First-principles data

[r2SCAN+rVV10] single CuInP2S6-type layer of AgBiP2Se6, uniform polarization reversal at fixed lattice, starting with the dipole pointing up, s is the path length over all atoms (remark: not checked against measurements): mobile-cation height above the midplane at s = 0.06 Å = 0.20 Å, mobile-cation height above the midplane at s = 0.16 Å = 0.14 Å, mobile-cation height above the midplane at s = 0.25 Å = 0.09 Å, mobile-cation height above the midplane at s = 0.33 Å = 0.04 Å, mobile-cation height above the midplane at s = 0.41 Å = 0.00 Å